B2 RhFe [Pm-3m], (110) slab, d_slab = 17.0 Å / optB88-vdW (remark: doubtful: it includes the strain energy of another functional's geometry) / surface energy σ 2.2 J m⁻²
WC-type VN [P-6m2], (11-20) slab, d_slab = 8.1 Å / WC / WF 3.9 eV; vs experimental value: VN (Fm-3m): work function 3.56 eV
SiO2 [P1], B substituting for Si (site 2 of 4), 1 in 8 / PBE / total spin moment ms of the cell 1 μB / maximum spin magnetic moment on a single atom 0.143 μB
CoMnTaSc [P4mm], (110) slab, d_slab = 8.6 Å / PBEsol (remark: doubtful) / surface energy σ 2.4 J m⁻²
vacancy-ordered double perovskite Cs2TeCl6, In-for-Te substitution (In_{Te}), sublattice concentration 1/4 / r2SCAN+D4 / substitutional energy -1.6 eV
InAl3B2P2As4 [C2] / PBE / hole effective mass (harmonic mean over directions) 0.263 mₑ / enthalpy of mixing ΔH_mix from the I-4m2 end members In2BPAs2 and Al2BPAs2 4.659 meV per atom
MoSeTe [P-3m1] / LDA (VWN) / calculated lowest direct bandgap 1.226 eV
Zr2CSn MAX phase, (11-20) slab, d_slab = 8.4 Å / r2SCAN (remark: doubtful: it includes the strain energy of another functional's geometry) / surface energy σ 2.0 J m⁻²